Calculations on O-deficient site (V_O) with 2 H added, close to the a-Al₂O₃/a-InGaZn₄O₇ interface (5.2 angstroms inside the Al₂O₃ (amorphous) from interface 1) with HISS (remark: one site in one model; the passivant doesn't stay bonded at the defect; includes a wider rearrangement of the stack; an unsure charge correction; the same calculation in HSE06 missed its lab check) yield a (+4/+2) charge transition level above the a-InGaZn₄O₇ VBM of 3.02 eV.

Calculations on V_O–N complex near the a-HfO₂/a-InGaZn₄O₇ interface (6.7 angstroms inside the InGaZn₄O₇ (amorphous) from interface 1) with HISS (remark: one site in one model; a metastable level in HSE06; includes a wider rearrangement of the stack; the same calculation in HSE06 missed its lab check) yield a (+1/0) charge transition level above the a-InGaZn₄O₇ VBM of 2.16 eV.